Simulation summary

| Crystal | System | Method | Remark | Log10 of the uptake rate on W(110) over that on H-terminated SiC (150 °C) | Log10 of the uptake rate on W(110) over that on H-terminated SiC (250 °C) | Log10 of the uptake rate on W(110) over that on H-terminated SiC (350 °C) |
|---|---|---|---|---|---|---|
| bare W(110) versus 4H-SiC(0001), with one H on each top Si atom | initial uptake of tetrakis(dimethylamido)hafnium after the inhibitor aniline (100 Pa; a full layer wherever it stays), precursor partial pressure 10 Pa | transition-state theory on optB88-vdW//r²SCAN+rVV10 (no better than guessing on published processes) | r2SCAN+rVV10 missed its lab check on sticking probabilities; first steps on ideal surfaces, not a film's selectivity; this approach missed its lab check on selectivity; uptake on H-terminated SiC is rough; uptake on W(110) is rough | 8.2 | 6.4 | 5.1 |